Calculated properties

At the r2SCAN level, CuAu3Al2 (No. 12) shows an average interband ε₂ between 800 and 2500 nm of 46. According to r2SCAN, CuAg5 (C2/m) has an average interband ε₂ between 800 and 2500 nm of 3.7. At the r2SCAN level, Zr3Au4Ge2 (No. 189) shows an average interband ε₂ between 800 and 2500 nm of 23. At the r2SCAN level, SmCoGe2 (Cmcm) shows an average interband ε₂ between 800 and 2500 nm of 23. At the r2SCAN level, CaRu2Ga2C (No. 123) shows an average interband ε₂ between 800 and 2500 nm of 29. At the r2SCAN level, CaPd6Al12 (R-3m) shows an average interband ε₂ between 800 and 2500 nm of 38. According to r2SCAN, Hf5Ge2Si2 (Cmce) has an average interband ε₂ between 800 and 2500 nm of 30. According to r2SCAN, La3Ni3Ir (Cmcm) has an average interband ε₂ between 800 and 2500 nm of 39. According to r2SCAN, Mn3Co (No. 71) has an average interband ε₂ between 800 and 2500 nm of 27. At the r2SCAN level, TaNi2P (Pnma) shows an average interband ε₂ between 800 and 2500 nm of 41. According to r2SCAN, CuTaTe2 (No. 11) has an average interband ε₂ between 800 and 2500 nm of 8.6. At the r2SCAN level, CuAg4Au4 (No. 139) shows an average interband ε₂ between 800 and 2500 nm of 19.